Simulation summary

Crystal & Case & Functional & Remark & Result \\
\hline
Mo(110) with 0.9 Br per nm² on its terrace & etch step *MoBr3 + *Br → MoBr4(g) (the Mo is an adatom, and takes Br from the terrace), 1.12 nm² cell & rev-vdW-DF2//r²SCAN+rVV10 & not checked against measurements; the initial surface has a lower form & reaction energy (to the adsorbed product in its lowest form found) 0.16 eV \\
the reaction CH3C(CH)OH* → CH2C(CH)OH* + H* on Ru(10-11) & - & optB88-vdW//rev-vdW-DF2 & not checked against measurements & reaction energy (each species adsorbed separately) -0.24 eV \\